mBEEF predicts that Hf₃Ga₃Al₂ [Pmmm] has a density of states N(E) averaged over approximately EF ± 0.2 eV of 0.449 states/eV per atom.

LDA (VWN) predicts that Ti₂Si [I4/mcm] has a density of states N(E) averaged over approximately EF ± 0.2 eV of 0.538 states/eV per atom.

rMGGAC gives CrV₃C₂N₂ [P6̄m2] (remark: doubtful: the run may have ended in a false, metastable or unconverged electronic or spin state) a density of states N(E) averaged over approximately EF ± 0.2 eV of 0.609 states/eV per atom, a degree of spin polarisation around EF of -21.13 % and a highest spin moment of any atom of 0.436 μ_B.

HSEsol predicts that Ir2Pt [P-3m1] has a density of states N(E) averaged over approximately EF ± 0.2 eV of 0.813 states/eV per atom and a Fermi velocity averaged over the Fermi surface of 6.581 10⁵ m/s.

mBEEF gives TiTa₄Fe₅ [P4/mmm] (+2.4% biaxial strain in the (001) plane, other dimensions held) (remark: doubtful) a density of states N(E) averaged over approximately EF ± 0.2 eV of 0.613 states/eV per atom, a degree of spin polarisation around EF of 55.16 % and a highest spin moment of any atom of 1.590 μ_B.

r²SCAN predicts that CaP₂S₄ [I4/m] has a density of states N(E) averaged over approximately EF ± 0.2 eV of 0.206 states/eV per atom.

LDA (VWN) predicts that hcp Ni (-1% biaxial strain in the (10-10) plane) has a density of states N(E) averaged over approximately EF ± 0.2 eV of 1.998 states/eV per atom, a Fermi velocity averaged over the Fermi surface of 1.949 10⁵ m/s, a degree of spin polarisation around EF of -82.59 % and a highest spin moment of any atom of 0.616 μ_B. Measurements on unstrained Ni (fcc, Fm-3m) find an ordered moment of 0.6 μB (for Ni, 0 K, neutron diffraction).

r²SCAN predicts that Cu₃BiSe₄ [P4̄3m] (on the lattice of Cu3BiS4) has a density of states N(E) averaged over approximately EF ± 0.2 eV of 0.363 states/eV per atom.

r²SCAN gives Zr₂PdAg₃Al₂ [P3m1] a density of states N(E) averaged over approximately EF ± 0.2 eV of 0.468 states/eV per atom.

GGA-PBEsol gives Mn₂Pt₃Au₃ [Pmmm] a density of states N(E) averaged over approximately EF ± 0.2 eV of 0.243 states/eV per atom, a degree of spin polarisation around EF of 64.38 %, a G_Hill of 69.68 GPa, an isotropic Young's modulus in the Voigt–Reuss–Hill (VRH) scheme of 187.4 GPa, a highest spin moment of any atom of 4.048 μ_B and a Poisson's ratio (Voigt–Reuss–Hill average) of 0.345.

MS-B86bl predicts that ScTi₂BiO₆ [I4mm] has a density of states N(E) averaged over approximately EF ± 0.2 eV of 0.172 states/eV per atom, a degree of spin polarisation around EF of 80.17 % and a highest spin moment of any atom of 0.781 μ_B.

HSE predicts that SnPbAs₂ [R3m] (+1.2% shear strain between [11-20] and [1-100]) has a density of states N(E) averaged over approximately EF ± 0.2 eV of 0.383 states/eV per atom and a Fermi velocity averaged over the Fermi surface of 8.375 10⁵ m/s.